First-principles data

formula  symmetry  system  observed  functional  remark  result
CuHg2GaTe4  I-42m, No. 121  -  -  DFT-PBEsol  -  incompressibility 48 GPa
Cs2MgPbS4  I-42m  -  -  PBEsol+D3  -  frequency of the lowest Γ-point optical mode (negative values denote imaginary frequencies) 56.66 cm⁻¹
MgTiNiCu  F-43m, No. 216  -  -  MACE-MPA-0 (machine-learned potential)  -  E_f -0.2 eV atom⁻¹
Sc2FeRuIn2  Amm2, No. 38  uniaxially strained by +3.6% along [100], zero transverse strain  -  SOGGA  -  strain-induced change in total energy 14.74 meV per atom; uniaxial stress σ (positive in tension) 7.481 GPa
KHBrI  Pm, No. 6  -  -  AFQMC  -  cohesion energy 2.445 eV atom⁻¹
Zn3Al  Cmmm, No. 65  -  -  r²SCAN+SOC  -  mean Fermi speed 14.09 10⁵ m/s
ZnSiP2  Pna2_1, No. 33  -  ZnSiP2 (chalcopyrite, I-42d): smallest direct gap 2.98 eV (A transition, pseudodirect material)  AM05  -  theoretical lowest direct bandgap 1.443 eV
Ga2AlAsSb2  P3m1, No. 156  -  -  DFT (LDA)  without LO-TO splitting  highest optical phonon frequency at Γ 334 cm⁻¹
HfVC  Fmmm, No. 69  -  -  PET-OMat-S (machine-learned potential)  -  Hill-averaged shear modulus GH 100.2 GPa; VRH Young's modulus 258.7 GPa; Poisson's ratio (Hill) 0.291; longitudinal sound velocity vl (polycrystalline) 5.610 km/s; polycrystalline shear wave velocity 3.043 km/s; θD from the mean sound velocity 437.3 K
InGa3AsSb3  R3m  -  -  DFT (LDA)  -  cell volume per atom 28 Å³ per atom
Cs2KRbAu4Se4  Imm2, No. 44  -1% [100] uniaxial strain  -  DFT (r2SCAN)  -  cell volume per atom 34 Å³ per atom
Sc2ZrN3  Immm, No. 71  -0.5% [010] uniaxial strain  -  HSE12s  -  frequency of the lowest Γ-point optical mode (negative values denote imaginary frequencies) 222.2 cm⁻¹
InGa3Sb2As2  R3m, No. 160  -  -  r²SCAN+D3(BJ)  -  density of electronic states g(E) within roughly 0.2 eV on either side of the Fermi level 0.022 states/eV per atom
AgCd2AlTe4  I-42m, No. 121  ε_biax = -1.5% in the (001) plane  -  PET-OMAD-S (machine-learned potential)  without LO-TO splitting  highest optical phonon frequency at Γ 300 cm⁻¹
PdPt3  I4/mmm, No. 139  using the PdCu3 cell parameters  -  DFT (r2SCAN)  -  density of electronic states g(E) within roughly 0.2 eV on either side of the Fermi level 1.268 states/eV per atom; mean Fermi speed 4.170 10⁵ m/s; intraband plasma frequency ωp (isotropic average) 8.373 eV; free-carrier plasma energy in the ab plane 8.700 eV; c-axis Drude plasma frequency 7.680 eV; orientationally averaged ρλ figure of merit 3.992 10⁻¹⁶ Ω m²
SrCu2O2  I41/amd  +1% biaxial strain in the (001) plane  -  DFT (r2SCAN)  -  frequency of the lowest Γ-point optical mode (negative values denote imaginary frequencies) 59.38 cm⁻¹; lattice thermal conductivity (κxx + κyy + κzz)/3 at room temperature 2.408 W m-1 K-1; lattice thermal conductivity κ⊥ (normal to c) at room temperature 2.243 W m-1 K-1; phonon thermal conductivity along the c-axis at room temperature 2.738 W m-1 K-1; average lattice thermal conductivity of the isotopically pure crystal at room temperature 2.421 W m-1 K-1
Ru4PtAl5  P4/mmm, No. 123  -  -  DFT (r2SCAN)  -  mass density 9.078 g/cc; mean distance to the closest neighbouring atom 2.569 Å; length of lattice vector a 3.006 Å; unit-cell edge length c 14.86 Å; mean bond length between the Pt site and its 8 nearest neighbours 2.670 Å
ZrMoN  P4/nmm, No. 129  -  -  DFT-PBEsol  -  elastic constant C33 490.7 GPa; elastic constant C44 114.4 GPa; Poisson's ratio (Hill) 0.266; longitudinal sound velocity vl (polycrystalline) 7.362 km/s; polycrystalline shear wave velocity 4.158 km/s; θD from the mean sound velocity 583.0 K
PtCd2  Cmcm  -  -  TM  -  density of electronic states g(E) within roughly 0.2 eV on either side of the Fermi level 0.336 states/eV per atom
Sb4Te4SeS3  P1, No. 1  -  -  DFT-PBEsol  -  incompressibility 23 GPa
Mg3ZnSe3Te  Pm, No. 6  -  -  DFT-PBEsol  -  cell volume per atom 27 Å³ per atom
Rb2HfIBr5  I4mm, No. 107  -  -  vdW-DF3-opt1  -  cell volume per atom 34 Å³ per atom
AlAu  Cm  -  -  BEEF-vdW  -  cell volume per atom 17 Å³ per atom
SrCa3Cu  Pm-3m  -  -  DFT (r2SCAN)  -  mass density 2.333 g/cc; mean distance to the closest neighbouring atom 3.130 Å; length of lattice vector a 5.781 Å; mean bond length between the Cu site and its 6 nearest neighbours 2.890 Å
BaNi2Ga2  C2/m, No. 12  -  -  optB86b-vdW  -  density of electronic states g(E) within roughly 0.2 eV on either side of the Fermi level 0.727 states/eV per atom
Ti2SnO6  Ima2, No. 46  -  -  DFT-PBEsol  -  E_f -2.4 eV atom⁻¹
RbBrF2  P6_3/mmc, No. 194  ε_biax = -2% in the (0001) plane  -  AM05  -  cell volume per atom 27 Å³ per atom
LaIr3Pt2  P6/mmm, No. 191  -  -  hybrid DFT (HSE06)  -  frequency of the lowest Γ-point optical mode (negative values denote imaginary frequencies) 46.72 cm⁻¹
B3N2P  I-4m2, No. 119  -2.4% [110] uniaxial strain  -  GFN1-xTB (tight binding)  -  cell volume per atom 8 Å³ per atom
CaCu2SiS4  I-42m, No. 121  -  -  DFT-PBEsol  -  static relative permittivity 11
Cu6SnGe  P-6m2  -  -  SevenNet-0 (machine-learned potential)  -  frequency of the lowest Γ-point optical mode (negative values denote imaginary frequencies) 47.54 cm⁻¹
K2PtSe2  Immm, No. 71  using the K2PtS2 cell parameters  -  TASK  -  theoretical lowest direct bandgap 2.279 eV